Simulation summary

non-crystalline HfO2 with 6.7 surface OH groups per square nanometer, reaction C2H3O2* + H2O → AcOH + OH* at a full inhibitor layer of acetic acid (bound by AcOH + OH* → C2H3O2* + H2O; 6.7 per nm²), 1.19 nm² cell, gas at 10 Pa by transition-state theory on HSE06-D3(BJ)//r2SCAN+rVV10 (remark: r2SCAN+rVV10 missed its lab check on layers' densities and losses; a lower path may exist; an unconfirmed saddle; one patch of a glass that a learned potential made; the loss may only thin the layer; the top comes before the co-reactant splits; with estimated vibrations) => base-10 logarithm of the per-site net rate in s⁻¹ at 150 °C, assuming no competing reactions -5.7, base-10 logarithm of the per-site net rate in s⁻¹ at 250 °C, assuming no competing reactions -3.9, base-10 logarithm of the per-site net rate in s⁻¹ at 350 °C, assuming no competing reactions -2.8, base-10 logarithm of the per-site net rate in s⁻¹ at 450 °C, assuming no competing reactions -1.9
clean Cu(111), reaction Ta(NMe2)5 → Ta(NMe2)4* + NMe2* (Ta(NMe2)5 = pentakis(dimethylamido)tantalum) at a full inhibitor layer of aniline (bound by aniline → C6H6N* + ½ H2; 5.4 per nm²), 1.48 nm² cell, gas at 10 Pa by transition-state theory on optB88-vdW//r2SCAN+rVV10 (remark: not checked against measurements; a higher saddle may lie on the way; a surface atom is drawn up, over an unknown barrier; an unconfirmed saddle; with estimated vibrations) => Arrhenius E_a of the reaction from the adsorbed state at 250 °C 2.32 eV, base-10 logarithm of the unimolecular rate constant from the adsorbed state in s⁻¹ at 250 °C -8.2, log10 of the forward rate per site in s⁻¹ at 250 °C, ignoring the reverse reaction -16.6
non-crystalline Al2O3 with 7.2 surface OH groups per square nanometer, reaction O-H* + AlMe2(OiPr) → O-AlMe(OiPr)* + CH4 (AlMe2(OiPr) = isopropoxodimethylaluminium) at a full inhibitor layer of (dimethylamino)trimethylsilane (bound by SiMe3(NMe2) + H* → SiC3H9* + C2H7N; 2.7 per nm²), 1.11 nm² cell, gas at 10 Pa by transition-state theory on rev-vdW-DF2//r2SCAN+rVV10 (remark: not checked against measurements; one patch of a glass that a learned potential made; the slab has a lower form; with estimated vibrations) => base-10 logarithm of the unimolecular rate constant from the adsorbed state in s⁻¹ at 250 °C -0.4
clean W(110), MoCl5 adsorbed on a full inhibitor layer of (3-aminopropyl)triethoxysilane (bound by APTES → SiC7H18NO2* + C2H5O*; 1.3 per nm²), less one molecule per cell,, 1.48 nm² cell, gas at 10 Pa by transition-state theory on rev-vdW-DF2//r2SCAN+rVV10 (remark: not checked against measurements; its electronic state is in doubt; with estimated vibrations) => lg θ_eq for molecular adsorption at 400 °C, with no reactions considered 0.0
non-crystalline SiO2 with 4.1 surface OH groups per square nanometer, reaction O-H* + Co(iPr-amd)2 → O-Co(iPr-amd)* + HiPr-amd (Co(iPr-amd)2 = bis(N,N'-diisopropylacetamidinato)cobalt), 1.45 nm² cell by r2SCAN+rVV10 (remark: not checked against measurements; one patch of a glass that a learned potential made; the slab has a lower form) => E(separated products) − E(separated reactants), with the surface annealed -0.47 eV
clean Ru(0001), reaction Hf(NEtMe)4 → C12H31HfN4* + H* (by C-H scission; Hf(NEtMe)4 = tetrakis(ethylmethylamido)hafnium) at a full inhibitor layer of pyridine (bound by pyridine → pyridine*; 2.5 per nm²), 1.57 nm² cell by optB88-vdW//r2SCAN+rVV10 (remark: not checked against measurements; the inhibitors move aside, over an unknown barrier) => activation energy from the adsorbed state 0.91 eV
TiN (100), bare, (1,3-cyclohexadiene)(p-cymene)ruthenium adsorbed on a full inhibitor layer of acetic acid (bound by AcOH → C2H3O2* + ½ H2; 5.6 per nm²), less one molecule per cell,, 1.78 nm² cell by optB88-vdW//r2SCAN+rVV10 (remark: not checked against measurements) => E_ads of the molecule (negative = bound) -1.27 eV
clean Pt(111), tricarbonyl(trimethylenemethane)ruthenium adsorbed on a full inhibitor layer of butylphosphonic acid (bound by BuPO3H2 → PC4H10O3* + ½ H2; 4.8 per nm²), 1.67 nm² cell by r2SCAN+rVV10 => nearest-neighbor distance from the molecule's C to inhibitor O 3.08 Å, height of the precursor's Ru relative to the undisturbed layer's topmost non-H atom 3.9 Å, Q_Bader(adsorbate) 0.05 e